{"compound": "Ge(GeH3)(OH)2-OGeH3 in water", "system": "pre-attack state, target bond denoted by the dash", "method": "ωB97M-V/SMD//B3LYP-D4", "Ge-O Wiberg bond order (bond to the leaving group)": 0.76, "IAO atomic charge at the Ge centre [e]": 1.36, "partial charge on the leaving oxygen from intrinsic atomic orbital analysis [e]": -0.95, "highest occupied orbital eigenvalue ε_H [eV]": -9.857, "energy of the lowest unoccupied molecular orbital (which may be diffuse) [eV]": 0.754}
{"compound": "amorphous In-Ga-O with In:Ga = 1:2", "system": "Ga atom (bonded to 5 O; 3.93 Å from the defect) at an O vacancy holding one H (charge -1; as H on metal; the missing O was bonded to 1 In and 2 Ga; nearest metals Ga at 1.6 Å, In at 1.7 Å, Ga at 2.1 Å, Ga at 3.2 Å and Ga at 3.8 Å)", "method": "r²SCAN", "remark": "not checked against measurements; a learned potential made the glass; metals trap two of the electrons, and in HSE06 such forms are almost never as stable as charge +1; without the cell's charged background, about 0.2 eV higher per unit of positive charge; with the core hole its sign may differ", "Ga 1s XPS binding energy shift (initial-state approximation) referenced to the mean of all Ga sites in the defect-free film [eV]": -0.20, "Ga 1s binding energy shift without final-state effects, relative to the same atom in the absence of the defect [eV]": -0.15}
{"compound": "bixbyite In2O3", "space_group": "Ia-3", "system": "arsenic replacing oxygen, μ_tot(q = +3) = 0 μB, μ_tot(q = +2) = 1 μB, q = +3 in a metastable atomic configuration", "method": "r²SCAN", "remark": "it has rearranged away from the named sites; a lower electronic state was found; one charge is never the lowest (negative U); one vibration describes it poorly; such values missed their lab check", "S (q = +3, from the q = +2 geometry)": 36, "effective vibrational quantum ħΩ at charge +3 along the generalized coordinate Q between charge states +3 and +2 [meV]": 48, "effective vibrational quantum ħΩ at charge +2 along the generalized coordinate Q between charge states +3 and +2 [meV]": 33}
{"compound": "Mg on Hf's site in a stack of monoclinic HfO2(010) between Mo(110) electrodes", "system": "2.8 Å from the electrode's outer plane at interface 1, at a site bonded to 1 Mo + 5 O, 9.4×10¹³ per cm²", "method": "LAK", "remark": "one site in one model; includes another atom's leaving its site; not checked against measurements", "E_f at the electrode's Fermi level vs. hcp Mg and hcp Hf [eV]": 1.28}
{"compound": "amorphous In-Zn oxide (In:Zn = 1:5)", "system": "O atom (neighbours Zn at 1.93 Å (which has 3 O), Zn at 1.94 Å (4 O), Zn at 2.01 Å (4 O), Zn at 2.13 Å (4 O); 1.95 Å from the defect) at an O vacancy (charge +2; the missing O was bonded to 4 Zn; nearest metals Zn at 2.1 Å, Zn at 2.4 Å, Zn at 2.5 Å, Zn at 3.1 Å and Zn at 3.2 Å)", "method": "r2SCAN with half a core hole", "remark": "such values missed their lab check; a learned potential made the glass; includes a lasting rearrangement of the glass", "O K-edge XANES onset shift (same atom, with defect minus without) [eV]": 0.17, "O K-edge XAS centroid shift vs. the same atom in the defect-free structure [eV]": -0.40}
{"compound": "Nb_4 on TiN(111):NH, with NH in all sites of the next N layer", "method": "r2SCAN+rVV10", "remark": "an idealized termination; this method missed its lab check; reactions weren't searched for, so a lower one may exist", "ΔE (surface-bond-breaking vs lowest-energy intact configuration) [eV]": -5.72}
{"compound": "zinc-blende GaP", "system": "platinum replacing gallium, charge -2, spin 1/2, about Cs symmetry, nucleus: P with 4 Ga at 2.35 to 2.38 Å, 5.87 Å from the atom with the most spin, mean of 4 alike", "method": "HSE06", "remark": "the isotropic part lacks core polarization", "isotropic ³¹P hyperfine coupling constant [MHz]": 50.3, "axial hyperfine parameter b of phosphorus-31 (with A∥ = a + 2b) [MHz]": 7.43}
{"compound": "ordered GeSe0.75S0.25", "space_group": "P-1", "system": "iridium replacing germanium, ordered alloy, 2i site coordinated by 1 S and 2 Se, mean distance 2.53 Å", "method": "HSE06", "remark": "a charge may not be stable", "full width at half maximum of the emission band at 300 K for electron capture at charge +1 [eV]": 0.31}
{"compound": "PbZrO3", "space_group": "Pbam", "system": "Ru on Zr's site", "method": "r2SCAN with HSE06 band edges", "remark": "less sure for a partly filled d or f shell; a charge may not be stable; the host's gap is unsure", "charge-state transition level (+3/+2) referenced to the VBM [eV]": 0.45, "charge-state transition level (+3/+2) under the CBM [eV]": 3.41, "charge-state transition level (+2/+1) referenced to the VBM [eV]": 0.52, "charge-state transition level (+2/+1) under the CBM [eV]": 3.33}
{"compound": "hydroxylated (101) face of α-cristobalite SiO2 with 4.9 OH nm⁻² present as single silanols", "system": "band of the O-C stretch of CH3 bonded to O (one mode per cell) at the reacting site after the step O-H* + SiMe3(OMe) → O-SiMe2(OMe)* + CH4, 1.6 nm² supercell", "method": "r2SCAN+rVV10", "remark": "not checked against measurements; the product may have lower forms", "surface-normal component of the infrared intensity per cell [km/mol]": 61}
{"compound": "beta-Ga2O3", "space_group": "C2/m", "system": "aluminum replacing gallium paired with beryllium replacing gallium, 0 charge state, spin-1/2, at Ga sites with 4 and 6 O neighbors at average distances of 1.84 and 2.00 Å respectively, near-C1 symmetry", "method": "PBEsol on HSE06 geometries", "total net spin on aluminum atoms [electrons]": 0.00, "total net spin on beryllium atoms [electrons]": -0.01, "total net spin on gallium atoms [electrons]": -0.01, "total net spin on oxygen atoms [electrons]": 1.02}
{"compound": "Cl⁻ formation from gaseous ZrCl4(C2H4) by electron-induced ion-pair dissociation, leaving ZrCl3(C2H4)⁺", "method": "CCSD(T)//ωB97X-D3(BJ)", "remark": "not checked against measurements", "thermochemical threshold at 0 K [eV]": 7.68}
{"compound": "bare Rh(111)", "system": "C atom (in CH3; bonded to 3 H, and to 3 Rh of the surface) of reacted AlMe2(OiPr) (split into C4H10AlO (on Rh) and CH3 (on Rh)), coverage 1.01 per nm²", "method": "PBEsol ΔSCF on r2SCAN+rVV10 geometries", "remark": "not checked against measurements; other products may be lower", "C 1s CLS (reference: C bonded to 3 H and Al in gas-phase Al(CH3)2(OiPr), work function φ of the adsorbate-free surface added) [eV]": -0.18}
{"compound": "MgZn7Se8", "space_group": "F-43m", "system": "P on Zn's site, an ordered alloy, on the 24g site with 4 Se neighbours at a mean 2.46 Å", "method": "DD-RSH-CAM", "remark": "a charge may not be stable", "charge-state transition level (+3/+2) referenced to the VBM [eV]": 0.68, "charge-state transition level (+3/+2) under the CBM [eV]": 2.52, "charge-state transition level (+2/+1) referenced to the VBM [eV]": 0.81, "charge-state transition level (+2/+1) under the CBM [eV]": 2.39}
{"compound": "β-phase Si3N4(0001) at coverages of 6.0 NH2 nm⁻² and 6.0 NH nm⁻²", "system": "reaction N-SiHCl2* + NH2 → N-SiCl2* + NH3 (hydrogen abstraction by a radical; following N-H* + SiHCl3 → N-SiHCl2* + HCl; the grafted Si is bonded to one NH of the surface), 1.50 nm² surface cell", "method": "transition-state theory on HSE06-D3(BJ)//r2SCAN+rVV10", "remark": "not checked against measurements", "lg(k/s⁻¹) for passage over the barrier from the adsorbed state at 300 °C": 10.9, "lg(k/s⁻¹) for passage over the barrier from the adsorbed state at 400 °C": 11.0}
{"compound": "loss of one O atom from adsorbed MoO2Cl2 to the Mo(110) surface, leaving MoOCl2* and O*, at a C2H5 precoverage of 3.6 per nm²", "system": "1.12 nm² surface supercell", "method": "harmonic transition-state theory on optB88-vdW//rev-vdW-DF2", "remark": "the same calculation in rev-vdW-DF2 missed its lab check on clean surfaces' barriers; the layer rearranges into a higher form than its reference, and a lower one may exist; may be too fast, as any rise to the separated fragments isn't counted", "base-10 logarithm of the reaction probability per incident gas molecule at 300 °C, if not blocked by the layer": 0.0}
{"compound": "gaseous Al(CH3CH(CH3)O)(CH3)I", "method": "ωB97X-D3(BJ)", "μ_tot [D]": 1.11}
{"compound": "gas-phase reaction Cu(acac)2 + SiCl4 → Cu(acac)Cl + SiCl3OC(CH3)(CHC(CH3)(O))", "system": "acac: acetylacetonate", "method": "transition-state theory with Eckart tunneling on PBE0-D3(BJ)//ωB97X-D3(BJ)", "remark": "not checked against measurements", "log10(k_∞/cm³ molecule⁻¹ s⁻¹) at 100 °C": -22.2, "log10(k_∞/cm³ molecule⁻¹ s⁻¹) at 200 °C": -20.8, "log10(k_∞/cm³ molecule⁻¹ s⁻¹) at 300 °C": -19.9, "log10(k_∞/cm³ molecule⁻¹ s⁻¹) at 400 °C": -19.2}
{"compound": "the gas-phase dissociative ionization e⁻ + Co(CO)2(NO)(py) → Co(CO)2(NO)⁺ + pyridine + 2 e⁻", "system": "py: pyridine", "method": "B2GP-PLYP-D3(BJ)//ωB97X-D3(BJ)", "remark": "not checked against measurements", "thermochemical threshold at 0 K [eV]": 8.52}
{"compound": "monoclinic (P21/c) ZrO2 with Al on 12.5% of the cation sites and compensating vacancies on 3.12% of the O sites", "system": "clamped to the polar phase's (001) plane at 0% biaxial strain, in its own lowest orientation, one quasi-random Zr28Al4O62 cell", "method": "r2SCAN+rVV10", "effective CN of Al": 5.4, "mean bond distance of Al to its bonded neighbours [Å]": 1.922, "effective CN of Zr": 6.4, "mean bond distance of Zr to its bonded neighbours [Å]": 2.130, "effective CN of O": 3.2, "mean bond distance of O to its bonded neighbours [Å]": 2.097}
{"compound": "amorphous Ta2O5 sandwiched between TiN(001) electrodes", "system": "Ta atom (bonded to 5 O at 1.88 to 2.19 Å; 3.4 Å into the amorphous Ta2O5 from the electrode's outer plane) in a stack", "method": "LAK ΔSCF on r2SCAN geometries", "remark": "atoms' shifts narrowly missed their lab check; one small model of the interface; a final state screened by an electron from the metal, up to 1 eV under the poorly screened one; the oxide's binding energies are probably too high", "Ta 4f core-level shift relative to the free TaF5 molecule (solid BE from E_F, molecular BE from E_vac) [eV]": -9.95}
{"compound": "the aqueous cleavage of the Sn-O bond of SnF3-OSi(OH)3 (a cluster model of a silicate of Sn) by acid hydrolysis with H3O⁺", "system": "3 further explicit waters, etchant at 1 mol/L, hydrolysis", "method": "PBE0-D3(BJ)/SMD//B3LYP-D4", "remark": "this method missed its lab check; the change with temperature is unreliable; the metal has fewer neighbors than in many solids, so may react far more easily than its film; the metal may hold too few waters; ωB97M-V's barriers on metals are below measured ones; forms with a further bridge, which can be much lower, were left out", "log10(k_Eyring/s⁻¹) per bond at 80 °C with 1 mol/L etchant": 4.2, "log10(k_Eyring/s⁻¹) per bond at 160 °C with 1 mol/L etchant": 5.9}
{"compound": "amorphous mixed oxide of indium, gallium and zinc in the atomic proportions 1:3:2", "system": "Ga atom (bonded to 4 O; 2.75 Å from the defect) at interstitial H (charge -1; as H on metal; nearest metals In at 1.8 Å, In at 2.3 Å, Ga at 2.4 Å, Ga at 2.7 Å and Ga at 3.1 Å)", "method": "LAK on r2SCAN geometries", "remark": "such values missed their lab check; a learned potential made the glass; usually not the lowest form at this charge; includes a lasting rearrangement of the glass", "⁷¹Ga quadrupolar coupling constant C_Q [MHz]": -17.4}
{"compound": "wurtzite GaN", "space_group": "P63mc", "system": "B on Ga's site next to Mn on Ga's site, charge 0, spin 2, about C1 symmetry, nucleus: Ga with 4 N at 1.95 to 1.96 Å, 3.18 Å from the atom with the most spin", "method": "DD-PBE0 on HSE06 geometries", "Voronoi spin population of the atom [electrons]": 0.008}